First-principles data

SiI3CH2CHCH2* ⟶ SiI2CH2CHCH2* + I* at the Si-terminated (011) facet of RhSi (MnP structure type, lattice constants b < a < c)
functional: RPBE//rev-vdW-DF2
remark: not checked against measurements
reaction energy (each species adsorbed separately): -1.04 eV

Rh (Fm-3m), substitutional Pt on the Rh site at the maximum of the generalized stacking fault energy (GSFE) curve for 1/6[11-2] slip on the (111) plane
functional: RPBE on r2SCAN geometries
remark: not checked against measurements
segregation energy (on the site nearest the fault plane, negative if bound): -0.051 eV

breaking of a residual Si–Cl bond in SiO2 (modeled as a Si(OSiH3)2(OH)-Cl cluster) by HF2⁻ in water, 3 further explicit waters, etchant at 1 mol/L, direct path with no adduct
functional: ωB97M-V/SMD//B3LYP-D4
remark: this method missed its lab check
Gibbs energy of the reactant complex relative to the separated reactants (25 °C): 20.3 kJ/mol
Gibbs energy of the transition state relative to the separated reactants (Si-F forms and Si-Cl breaks, 25 °C): 36.0 kJ/mol
Gibbs energy of the product complex relative to the separated reactants (25 °C): -49.2 kJ/mol

O₂Si≡Si• centre near the SiO2/Si(110) interface, 1.4 Å into the amorphous SiO2 from interface 1, total charge 0, reaction: Si• + HF → Si-F + H
functional: r²SCAN
remark: one path at one site in one model; the released atom ends up bonded, not free; more than one step, with one saddle converged; not checked against measurements
energy of the transition state relative to the neutral dangling bond alone and HF in the gas: 0.01 eV

BN(C(CH3)(NCH3))(CH3) adsorbed on Co(0001)
functional: r2SCAN+rVV10//rev-vdW-DF2
remark: the same calculation in rev-vdW-DF2 missed its lab check
formation energy (against BH3(g), NH3(g), CH4(g) and H2(g)): 2.13 eV

a-Si3N4 with 4.3 NH2/nm² and 4.3 NH/nm², reaction N-H* + WF6 → N-WF5* + HF, 1.16 nm² cell
functional: rev-vdW-DF2//r2SCAN+rVV10
remark: r2SCAN+rVV10 missed its lab check on barriers; its edge-sharing tetrahedra may be unusually reactive; one patch of a glass that a learned potential made; the adsorbed molecule has a nearly broken bond; the saddle may be that of another motion; the slab has a lower form
activation barrier (from the adsorbed state): 0.73 eV

a-SiCN:H with 21 at.% H (modeled as Si46N32C26H28), reaction Si-C + NH3 → Si-NH2 + H-C of one molecule with one Si-C bond, at one 1.91 Å bond picked for a low product, with the attacked Si bonded to 2 N and 2 C, and the leaving C to 1 H and 3 Si at angles of 84°, 114° and 122° to the bond
functional: PBE0-D3(BJ) on r2SCAN+rVV10 geometries
remark: barely checked against measurements; the glass is a bond-switching model; this glass's gap and easiest reactions may be those of defects; probably about 0.2 eV too low, to judge by coupled cluster on molecules
transition-state energy (relative to the free gas and the empty glass): 1.16 eV
activation barrier (from the molecule's lowest state beside the bond): 0.78 eV

H-terminated Ge(100)-(2×1) (one H per dimer atom), etch step (*Ge)2(*GeH)GeH + NH3(g) → (*Ge)2GeH(NH2) + *GeH2 (NH3 breaking the Ge-Ge dimer bond), 1.28 nm² cell
functional: transition-state theory on RPBE//r2SCAN+rVV10
remark: r2SCAN+rVV10 missed its lab check on barriers
log10 of the rate of crossing the barrier in s⁻¹ (from the gas at 1 Torr, per free site, 25 °C): -16.6
log10 of the rate of crossing the barrier in s⁻¹ (from the gas at 1 Torr, per free site, 250 °C): -8.0
log10 of the rate of crossing the barrier in s⁻¹ (from the gas at 1 Torr, per free site, 600 °C): -3.3

tetragonal (P42/nmc) HfO2 with Gd on 6.25% of the cation sites, Sc on 6.25% of the cation sites and compensating vacancies on 3.12% of the O sites, stress-free, one quasi-random Hf28Gd2Sc2O62 cell
functional: LDA
remark: the same calculation in r2SCAN+rVV10 missed its lab check; the tetragonal cell is distorted, and is tetragonal only on average
mean static permittivity (at fixed strain): 25.2
lowest principal static permittivity (at fixed strain): 22.4
middle principal static permittivity (at fixed strain): 25.2
highest principal static permittivity (at fixed strain): 28.0

intermetallic RuAl (Pm-3m), Ge solute, rich limits set by the pure elements or spontaneous vacancies, ignoring other compounds
functional: PBEsol on r2SCAN geometries
remark: the same calculation in r2SCAN missed its lab check; this route is in doubt
equilibrium activation energy of diffusion by Ru vacancies, from its most stable site (Ru-rich): 5.35 eV
equilibrium activation energy of diffusion by Al vacancies, from its most stable site (Ru-rich): 5.65 eV
equilibrium activation energy of diffusion by Ru vacancies, from its most stable site (Al-rich): 2.30 eV
equilibrium activation energy of diffusion by Al vacancies, from its most stable site (Al-rich): 7.61 eV

the gas-phase dissociative ionization e⁻ + CrOCl → CrCl⁺ + O + 2 e⁻
functional: r2SCAN-D4//ωB97X-D3(BJ)
remark: not checked against measurements
thermochemical threshold energy at 0 K: 13.69 eV

tetragonal PbTiO3, In_Pb
functional: DD-RSH-CAM
remark: this method missed its lab check
transition level above valence band (+1/-1): 2.33 eV
transition level below conduction band (+1/-1): 1.55 eV

rutile TiO2 with 1 Zn for Ti and 2 Ta for Ti in 8 formula units, lowest arrangement found, stress-free, space group Immm, the ideal rutile cell's axes a ≤ b, single domain at 0 K and fixed strain
functional: LDA
remark: the same calculation in r2SCAN+rVV10 missed its lab check; functionals disagree on whether it's polar; undoped rutile TiO2 comes out much too soft
mean static permittivity: 272
static permittivity along a: 347
static permittivity along b: 347
static permittivity along c: 122

Mg and Si co-doped wurtzite AlN (16.7% and 16.7% of cation sites, respectively), (0001) film at -1% biaxial strain, one quasi-random Al32Mg8Si8N48 cell
functional: r2SCAN+rVV10
mean Born effective charge of Al (perpendicular to c): 2.55 e
mean Born effective charge of Al (along c): 2.69 e
mean Born effective charge of Mg (perpendicular to c): 1.82 e
mean Born effective charge of Mg (along c): 1.96 e
mean Born effective charge of Si (perpendicular to c): 3.09 e
mean Born effective charge of Si (along c): 3.17 e

neutral P atom interacting with a neutral S atom in vacuum, lowest electronic state found, head-on collision, by centre-of-mass energy
functional: scalar-relativistic PBE0
remark: not checked against measurements
distance of closest approach (at 1 eV): 1.490 Å
distance of closest approach (at 3 eV): 1.443 Å
distance of closest approach (at 10 eV): 1.332 Å
distance of closest approach (at 30 eV): 1.164 Å
distance of closest approach (at 100 eV): 0.901 Å
distance of closest approach (at 300 eV): 0.638 Å

gas-phase reaction MoH2Cp2 + Si(O)(OSiH3)2 → MoH(OSiH(OSiH3)2)Cp2, second reactant: a molecular model of a silanone, which is an Si=O; surface modeled: silica
functional: ωB97M-V//ωB97X-D3(BJ)
Eckart tunneling factor at the highest transition state (100 °C): 1
Eckart tunneling factor at the highest transition state (200 °C): 1
Eckart tunneling factor at the highest transition state (300 °C): 1
Eckart tunneling factor at the highest transition state (400 °C): 1

α-cristobalite SiO2(101) terminated by 4.9 non-geminal single silanol groups per nm², reaction O-WF5* + AlEt3 → O-WEtF4* + AlEt2F (ligand swap with a co-reactant; following O-H* + WF6 → O-WF5* + HF; the grafted W is bonded to one O of the surface), 1.63 nm² cell
functional: r2SCAN+rVV10
remark: the saddle covers only part of the step
Bader charge of the reacting W atom at the transition state: 3.29 e
Bader charge of the reacting F atom at the transition state: -0.68 e
Bader charge of the reacting Al atom at the transition state: 2.37 e
Bader charge of the reacting C atom at the transition state: -0.65 e

SiC (polytype 4H, P63mc) with 7.6×10²⁰ cm⁻³ of P impurities at 1.56% occupancy of the Si sublattice, periodic array of neutral dopants, site beside 4 C (quasi-cubic), at the undoped r2SCAN lattice, site symmetry 3m, no spin-orbit coupling
functional: TASK on r2SCAN geometries
remark: not checked against measurements; another form is close in energy, and other methods may prefer it
Fermi level above the conduction band edge (undoped host with as many electrons in jellium): 0.337 eV

polar orthorhombic (Pca21) HfO2 with Ce on 6.25% of the cation sites, (111) film at -1% biaxial strain, one quasi-random Hf30Ce2O64 cell, single domain, axis 1 the long one and 3 along the polarization as counted from fluorite
functional: r²SCAN
remark: not checked against measurements
elastic constant C44: 95 GPa
elastic constant C55: 92 GPa
elastic constant C66: 133 GPa

β-Ga2O3 (C2/m), C_i, net spin 1 μB at charge +3 and 0 μB at charge +2, in a metastable form at charge +3
functional: HSE06
remark: one charge is never the lowest (negative U)
mass-weighted displacement ΔQ between the charge states (+3/+2): 5.86 amu^½ Å
largest displacement of an atom between the charge states (+3/+2): 0.79 Å

amorphous InGaZnO4 cooled from the melt at 3 K/ps, In atom (bonded to 5 O and 1 H; to 6 O without the defect; 1.93 Å from the defect) at an O vacancy holding one H (charge -1; as H on metal; the missing O was bonded to 2 In, 1 Ga and 1 Zn; nearest metals Zn at 1.7 Å, Ga at 1.7 Å, In at 2.0 Å, In at 2.3 Å and Zn at 3.2 Å)
functional: r²SCAN
remark: not checked against measurements; a learned potential made the glass; it may ionize in a larger cell; metals trap two of the electrons, and in HSE06 such forms are almost never as stable as charge +1; without the cell's charged background, about 0.2 eV higher per unit of positive charge; with the core hole its sign may differ
initial-state In 1s binding-energy shift (relative to its element's mean in the defect-free film): -0.37 eV
initial-state In 1s binding-energy shift (relative to the same atom without the defect): -0.53 eV

reaction Ni(acac)2(g) + 5 AlH3(N(CH3)3)(g) → NiAl3(s) + 2 AlH2(acac)(g) + 5 N(CH3)3(g) + 11/2 H2(g), acac: acetylacetonate
functional: rev-vdW-DF2
remark: this method missed its lab check, putting depositions too far uphill
electronic reaction energy: -4.25 eV
reaction free energy with each gas at 1 bar (200 °C): -8.47 eV
reaction free energy with each gas at 1 bar (300 °C): -9.27 eV
reaction free energy with each gas at 1 bar (400 °C): -10.08 eV

Hf0.5Zr0.5O2:Sr (Pca2₁, 6.25% cation-site substitution, 3.12% of O sites vacant for charge balance), (111) film at -2% biaxial strain, one quasi-random Hf15Zr15Sr2O62 cell
functional: LDA
remark: not checked against measurements
lattice constant a: 5.176 Å
lattice constant b: 4.984 Å
lattice constant c: 5.044 Å

gas-phase dissociation PhCOOH → C7H5O (SMILES O=[C]c1ccccc1) + OH, parent molecule: benzoic acid
functional: r2SCAN-D4//ωB97X-D3(BJ)
remark: not checked against measurements
bond dissociation energy at 0 K: 4.53 eV

reaction SiCl2I2(g) + e⁻ → SiCl2I(g) + I⁻(g)
functional: PBE0-D3(BJ)//ωB97X-D3(BJ)
remark: not checked against measurements
thermochemical threshold energy at 0 K: -0.02 eV

cyclopentadienyl (Cp) adlayer on Ni/Si-terminated NiSi(111), 1.16 nm² cell
functional: rev-vdW-DF2
work function (5.2 per nm²): 4.08 eV
mean Bader charge per adsorbate (5.2 per nm²): -0.63 e

hydroxylated monoclinic HfO2(-111) surface (2.3 terminal OH/nm², 2.3 bridging OH/nm²), surface O atom (bonded to 3 Hf, and to Zr of the adsorbate; 1.3 Å below the adsorbate-free surface's top heavy atom) beside reacted Zr(NMe2)4 (split into C6H18N3Zr (on Hf and O) and C2H7N (with H from the slab, with no bond to the surface)), coverage 0.76 per nm²
functional: r2SCAN on r2SCAN+rVV10 geometries
remark: other products may be lower
Bader charge of O (ground state): -1.37 e
Bader charge of O (with the core hole, counting its charge): -0.84 e

the gas-phase reaction Si(NEt2)(OMe)3 → Si(NHEt)(OMe)3 + C2H4
functional: transition-state theory on ωB97M-V//PBE0-D3(BJ)
remark: not checked against measurements
log10 of the high-pressure rate constant in s⁻¹ (200 °C): -18.8
log10 of the high-pressure rate constant in s⁻¹ (300 °C): -13.2
log10 of the high-pressure rate constant in s⁻¹ (400 °C): -9.2

anatase TiO2 with 1 Ga for Ti and 1 P for Ti in 8 formula units, lowest arrangement found, stress-free, space group P1, the ideal anatase cell's axes a ≤ b, single domain at 0 K and fixed strain
functional: r2SCAN+rVV10 with PBEsol's Born charges and ε∞
remark: this method missed its lab check
permittivity between fields of ±1 MV/cm (along b): 34.8
polarization induced by 1 MV/cm (along b, in the stiffer sense): 2.98 μC/cm²
energy density stored at 1 MV/cm (along b, in the stiffer sense): 1.49 J/cm³
polarization induced by 1 MV/cm (along b, in the softer sense): 3.01 μC/cm²
energy density stored at 1 MV/cm (along b, in the softer sense): 1.50 J/cm³

bare anatase-phase TiO2 (001) substrate, surface Ti atom (bonded to 5 O; 0.6 Å below the surface's top heavy atom; one of 9 alike)
functional: HSE06 ΔSCF on r2SCAN+rVV10 geometries
remark: the real surface's full reconstruction is left out; the substrate's Ti line converged slowly; less sure, as electrons probably drifted into a level that the hole pulls down; less sure for a transition metal in a compound
core-level Ti 2p3/2 binding-energy shift (relative to the substrate's own line): -0.47 eV

gaseous MoSCl2, name: dichlorosulfidomolybdenum
functional: ωB97X-D3(BJ)
harmonic wavenumber (mode 1 of 6 in ascending order): 84 cm-1
harmonic wavenumber (mode 2 of 6 in ascending order): 105 cm-1
harmonic wavenumber (mode 3 of 6 in ascending order): 123 cm-1
harmonic wavenumber (mode 4 of 6 in ascending order): 396 cm-1
harmonic wavenumber (mode 5 of 6 in ascending order): 447 cm-1
harmonic wavenumber (mode 6 of 6 in ascending order): 620 cm-1

gas-phase reaction BMe2(OtBu) → BMe(OtBu) + Me
functional: r2SCAN-D4//PBE0-D3(BJ)
remark: not checked against measurements
bond dissociation enthalpy at 298 K: 382.4 kJ/mol